## Bi₄Nb₁₀TcTeO₃₆ (space group P1)
r²SCAN results
density: 6.32 g/cm³
energy above competing phases: 14 meV/atom
cohesive energy: 5.93 eV/atom